Hf<sub>3</sub>VRh<sub>2</sub> (space group P4/mmm, tetragonal)
functional: r2SCAN
mean atoms-in-molecules (AIM) basin volume for Hf: 14.9 Å^3
mean atoms-in-molecules (AIM) basin volume for V: 17.0 Å^3
mean atoms-in-molecules (AIM) basin volume for Rh: 21.7 Å^3

HfZrGa<sub>2</sub> (space group Amm2, orthorhombic)
functional: r2SCAN
mean atoms-in-molecules (AIM) basin volume for Hf: 16.6 Å^3
mean atoms-in-molecules (AIM) basin volume for Zr: 16.0 Å^3
mean atoms-in-molecules (AIM) basin volume for Ga: 21.4 Å^3

LaMg<sub>2</sub>Rh<sub>2</sub> (space group P4/mbm, tetragonal)
functional: r2SCAN
mean atoms-in-molecules (AIM) basin volume for La: 22.0 Å^3
mean atoms-in-molecules (AIM) basin volume for Mg: 6.1 Å^3
mean atoms-in-molecules (AIM) basin volume for Rh: 29.7 Å^3

Zr<sub>2</sub>TiN<sub>3</sub> (space group I4/mmm, tetragonal)
functional: r2SCAN
mean atoms-in-molecules (AIM) basin volume for Zr: 11.0 Å^3
mean atoms-in-molecules (AIM) basin volume for Ti: 8.9 Å^3
mean atoms-in-molecules (AIM) basin volume for N: 12.4 Å^3

TaNb<sub>2</sub>Mo (space group P4/mmm, tetragonal)
functional: r2SCAN
mean atoms-in-molecules (AIM) basin volume for Ta: 18.6 Å^3
mean atoms-in-molecules (AIM) basin volume for Nb: 16.1 Å^3
mean atoms-in-molecules (AIM) basin volume for Mo: 18.4 Å^3

HfFe<sub>4</sub>Zn<sub>8</sub> (space group I4/mmm, tetragonal)
functional: r2SCAN
mean atoms-in-molecules (AIM) basin volume for Hf: 15.8 Å^3
mean atoms-in-molecules (AIM) basin volume for Fe: 12.9 Å^3
mean atoms-in-molecules (AIM) basin volume for Zn: 14.3 Å^3

NH4Fe(HPO3)2 (space group P63mc)
functional: r²SCAN+U+rVV10
mean atoms-in-molecules (AIM) basin volume for N: 15.2 Å^3
mean atoms-in-molecules (AIM) basin volume for H: 4.7 Å^3
mean atoms-in-molecules (AIM) basin volume for Fe: 7.4 Å^3
mean atoms-in-molecules (AIM) basin volume for P: 3.7 Å^3
mean atoms-in-molecules (AIM) basin volume for O: 15.6 Å^3

TiFe<sub>2</sub>Ni (space group P4/mmm, tetragonal)
functional: r2SCAN
mean atoms-in-molecules (AIM) basin volume for Ti: 9.3 Å^3
mean atoms-in-molecules (AIM) basin volume for Fe: 12.8 Å^3
mean atoms-in-molecules (AIM) basin volume for Ni: 13.8 Å^3

C<sub>15</sub>H<sub>15</sub>NO<sub>3</sub>S (space group P-1, triclinic)
functional: r²SCAN+rVV10
mean atoms-in-molecules (AIM) basin volume for C: 10.5 Å^3
mean atoms-in-molecules (AIM) basin volume for H: 6.3 Å^3
mean atoms-in-molecules (AIM) basin volume for O: 17.5 Å^3
mean atoms-in-molecules (AIM) basin volume for N: 13.3 Å^3
mean atoms-in-molecules (AIM) basin volume for S: 5.7 Å^3

Pd<sub>15</sub>AlSn<sub>4</sub> (space group P4/mmm, tetragonal)
functional: r2SCAN
mean atoms-in-molecules (AIM) basin volume for Pd: 16.3 Å^3
mean atoms-in-molecules (AIM) basin volume for Al: 7.5 Å^3
mean atoms-in-molecules (AIM) basin volume for Sn: 15.5 Å^3

Cs<sub>2</sub>Al<sub>2</sub>As<sub>2</sub>O<sub>7</sub> (space group Imm2, orthorhombic)
functional: r2SCAN
mean atoms-in-molecules (AIM) basin volume for Cs: 36.8 Å^3
mean atoms-in-molecules (AIM) basin volume for Al: 3.6 Å^3
mean atoms-in-molecules (AIM) basin volume for As: 19.5 Å^3
mean atoms-in-molecules (AIM) basin volume for O: 17.7 Å^3

BaMg<sub>2</sub>RhZn (space group P4/mmm, tetragonal)
functional: r2SCAN
mean atoms-in-molecules (AIM) basin volume for Ba: 30.8 Å^3
mean atoms-in-molecules (AIM) basin volume for Mg: 11.8 Å^3
mean atoms-in-molecules (AIM) basin volume for Rh: 47.8 Å^3
mean atoms-in-molecules (AIM) basin volume for Zn: 24.7 Å^3

RbBaScSi<sub>3</sub>O<sub>9</sub> (space group P2<sub>1</sub>/c, monoclinic)
functional: r2SCAN
mean atoms-in-molecules (AIM) basin volume for Rb: 24.8 Å^3
mean atoms-in-molecules (AIM) basin volume for Ba: 25.3 Å^3
mean atoms-in-molecules (AIM) basin volume for Sc: 8.4 Å^3
mean atoms-in-molecules (AIM) basin volume for Si: 2.8 Å^3
mean atoms-in-molecules (AIM) basin volume for O: 16.1 Å^3

Sr<sub>3</sub>Au<sub>4</sub>In<sub>2</sub>Ga<sub>2</sub> (space group P-3m1, trigonal)
functional: r2SCAN
mean atoms-in-molecules (AIM) basin volume for Sr: 19.2 Å^3
mean atoms-in-molecules (AIM) basin volume for Au: 32.7 Å^3
mean atoms-in-molecules (AIM) basin volume for In: 24.6 Å^3
mean atoms-in-molecules (AIM) basin volume for Ga: 22.9 Å^3

Rb<sub>5</sub>Re<sub>2</sub>N<sub>6</sub> (space group C2/c, monoclinic)
functional: r2SCAN
mean atoms-in-molecules (AIM) basin volume for Rb: 28.1 Å^3
mean atoms-in-molecules (AIM) basin volume for Re: 14.8 Å^3
mean atoms-in-molecules (AIM) basin volume for N: 21.2 Å^3

Ag$_2$EuF$_2$S$_2$Sr (space group P4mm)
functional: r2SCAN
mean atoms-in-molecules (AIM) basin volume for Ag: 18.2 Å^3
mean atoms-in-molecules (AIM) basin volume for Sr: 17.0 Å^3
mean atoms-in-molecules (AIM) basin volume for Eu: 18.3 Å^3
mean atoms-in-molecules (AIM) basin volume for S: 25.2 Å^3
mean atoms-in-molecules (AIM) basin volume for F: 13.3 Å^3

CePt<sub>2</sub>Si<sub>2</sub> (space group P4/nmm, tetragonal)
functional: r2SCAN
mean atoms-in-molecules (AIM) basin volume for Ce: 19.2 Å^3
mean atoms-in-molecules (AIM) basin volume for Pt: 23.0 Å^3
mean atoms-in-molecules (AIM) basin volume for Si: 12.0 Å^3

La2MnIr3As4 (space group P-4m2)
functional: r2SCAN
mean atoms-in-molecules (AIM) basin volume for La: 20.8 Å^3
mean atoms-in-molecules (AIM) basin volume for Mn: 13.1 Å^3
mean atoms-in-molecules (AIM) basin volume for Ir: 21.4 Å^3
mean atoms-in-molecules (AIM) basin volume for As: 17.9 Å^3

Ta<sub>2</sub>Nb<sub>4</sub>C<sub>3</sub>P<sub>3</sub> (space group C2/c, monoclinic)
functional: r2SCAN
mean atoms-in-molecules (AIM) basin volume for Ta: 12.0 Å^3
mean atoms-in-molecules (AIM) basin volume for Nb: 12.1 Å^3
mean atoms-in-molecules (AIM) basin volume for C: 11.7 Å^3
mean atoms-in-molecules (AIM) basin volume for P: 18.6 Å^3

La<sub>2</sub>RuSi<sub>3</sub> (space group Fmmm, orthorhombic)
functional: r2SCAN
mean atoms-in-molecules (AIM) basin volume for La: 21.9 Å^3
mean atoms-in-molecules (AIM) basin volume for Ru: 23.9 Å^3
mean atoms-in-molecules (AIM) basin volume for Si: 21.0 Å^3

Cs2Y2NpSe6 (space group C2/m)
functional: r²SCAN+rVV10
mean atoms-in-molecules (AIM) basin volume for Cs: 38.5 Å^3
mean atoms-in-molecules (AIM) basin volume for Y: 15.3 Å^3
mean atoms-in-molecules (AIM) basin volume for Np: 20.2 Å^3
mean atoms-in-molecules (AIM) basin volume for Se: 38.7 Å^3

Cr<sub>3</sub>NiB<sub>2</sub> (space group Fmm2, orthorhombic)
functional: r2SCAN
mean atoms-in-molecules (AIM) basin volume for Cr: 9.4 Å^3
mean atoms-in-molecules (AIM) basin volume for Ni: 10.5 Å^3
mean atoms-in-molecules (AIM) basin volume for B: 8.4 Å^3

C<sub>9</sub>H<sub>8</sub>BrN<sub>3</sub>O (space group P-1, triclinic)
functional: r²SCAN+rVV10
mean atoms-in-molecules (AIM) basin volume for C: 9.5 Å^3
mean atoms-in-molecules (AIM) basin volume for H: 5.9 Å^3
mean atoms-in-molecules (AIM) basin volume for O: 17.0 Å^3
mean atoms-in-molecules (AIM) basin volume for N: 14.5 Å^3
mean atoms-in-molecules (AIM) basin volume for Br: 33.9 Å^3

YRhGe2 (space group Immm)
functional: r2SCAN
mean atoms-in-molecules (AIM) basin volume for Y: 15.4 Å^3
mean atoms-in-molecules (AIM) basin volume for Rh: 20.5 Å^3
mean atoms-in-molecules (AIM) basin volume for Ge: 19.7 Å^3